{"compound": "Sr2BiNbO6", "space_group": "R-3", "system": "on the lattice of Ba2BiNbO6", "method": "r2SCAN", "avg. NN distance r_NN [Å]": 2.165, "average Sr-site bond length (3 nearest neighbors) [Å]": 2.552}